Simulation summary

When P on O's site in α-quartz SiO2 (P3221) (charge 0, spin 1/2, about C1 symmetry, nucleus: O with 2 Si at 1.61 to 1.62 Å, 3.35 Å from the atom with the most spin) is calculated with r2SCAN on HSE06 geometries (remark: in a test radical the isotropic part was over 25% off the all-electron value), the ¹⁷O isotropic hyperfine coupling constant is -11.3 MHz and the uniaxial hyperfine constant b of the oxygen-17 nucleus (A∥ = a + 2b) is -1.92 MHz. When a silicon dopant on a hafnium site in o-hafnium(IV) oxide (#29) (charge -1, spin 1/2, about C1 symmetry, nucleus: O with 3 Hf at 2.08 to 2.14 Å, 2.6 Å from the atom with the most spin) is calculated with r2SCAN on HSE06 geometries (remark: the electron may be partly the host's own; in a test radical the isotropic part was over 25% off the all-electron value), the ¹⁷O isotropic hyperfine coupling constant is -52.5 MHz and the uniaxial hyperfine constant b of the oxygen-17 nucleus (A∥ = a + 2b) is -4.96 MHz. When interstitial Cu in α-Al2O3 (R-3c) (charge 0, spin 1/2, about C1 symmetry, nucleus: O with 4 Al at 1.89 to 2.03 Å and 1 Cu at 2.33 Å, 3.7 Å from the atom with the most spin) is calculated with r2SCAN on HSE06 geometries (remark: this charge is never the stable one; in a test radical the isotropic part was over 25% off the all-electron value), the ¹⁷O isotropic hyperfine coupling constant is -30.1 MHz and the uniaxial hyperfine constant b of the oxygen-17 nucleus (A∥ = a + 2b) is -1.82 MHz.